r2SCAN+rVV10 gives H4 Na2 Pt1 (space group No. 139) a magnetic moment per atom of 0.0 Bohr magnetons per atom. r²SCAN predicts that K2HfAs6O12 (space group P21/c) has a magnetic moment per atom of 0.0 Bohr magnetons per atom. r²SCAN gives Li2LaSbTe4 (space group C2) a magnetic moment per atom of 0.0 Bohr magnetons per atom. r²SCAN predicts that Nb1 Rb1 S3 (space group No. 36) has a magnetic moment per atom of 0.0 Bohr magnetons per atom. r2SCAN+D4 predicts that ordered PSBr0.5Cl0.5 (space group No. 6) has a magnetic moment per atom of 0.0 Bohr magnetons per atom. r²SCAN gives beryllium imide (BeNH) (space group No. 31) a magnetic moment per atom of 0.0 Bohr magnetons per atom. PBEsol predicts that Cu1 Ge1 H2 Nb4 (space group No. 97) has a magnetic moment per atom of 0.0 Bohr magnetons per atom. r2SCAN+rVV10 gives indium(III) selenide (In2Se3) (space group No. 160) a magnetic moment per atom of 0.0 Bohr magnetons per atom. r²SCAN gives Ba1 Na1 Pb3 (space group No. 107) a magnetic moment per atom of 0.0 Bohr magnetons per atom. r²SCAN gives B2 Ca1 Zn1 (space group No. 160) a magnetic moment per atom of 0.0 Bohr magnetons per atom. r²SCAN predicts that ytterbium(II) chloride (YbCl2) (space group No. 58) has a magnetic moment per atom of 0.0 Bohr magnetons per atom. PBEsol gives Tl2Ni2VS4 (space group C222) (remark: the magnetic order is undecided) a magnetic moment per atom of 0.1 Bohr magnetons per atom. r²SCAN gives Bi3 Pt2 Te1 (space group No. 156) a magnetic moment per atom of 0.0 Bohr magnetons per atom. r²SCAN predicts that K4 O4 Zn1 (space group No. 12) has a magnetic moment per atom of 0.0 Bohr magnetons per atom. r²SCAN predicts that Al1 Br4 Rb1 (space group No. 62) has a magnetic moment per atom of 0.0 Bohr magnetons per atom. r2SCAN+rVV10 gives Ba1 Bi8 La7 (space group No. 47) a magnetic moment per atom of 0.0 Bohr magnetons per atom. r²SCAN gives Cd1 Cu1 P2 Y1 (space group No. 156) a magnetic moment per atom of 0.0 Bohr magnetons per atom. r2SCAN+rVV10 gives As1 Cs2 F6 K1 (space group No. 225) a magnetic moment per atom of 0.0 Bohr magnetons per atom. PBEsol predicts that LiNi2Sn2 (space group P-6m2) has a magnetic moment per atom of 0.0 Bohr magnetons per atom. r2SCAN+rVV10 predicts that AgBiSBr2 (space group Cmcm) has a magnetic moment per atom of 0.0 Bohr magnetons per atom. PBE predicts that ZrCu2 (space group I4/mmm) has a magnetic moment per atom of 0.0 Bohr magnetons per atom. r2SCAN+rVV10 predicts that InSnCl3 (space group R3c) has a magnetic moment per atom of 0.0 Bohr magnetons per atom. r²SCAN gives monoclinic TaNi3 a magnetic moment per atom of 0.0 Bohr magnetons per atom. r2SCAN+rVV10 gives As1 Na1 Se2 (space group No. 6) a magnetic moment per atom of 0.0 Bohr magnetons per atom.